DFT results

According to DFT (r2SCAN), Pd6Al2B in P-62m has an average volume per atom of 14 Å3/atom.
At the DFT (r2SCAN) level, Sn2RuZr6 in P-6 shows an average volume per atom of 22 Å3/atom.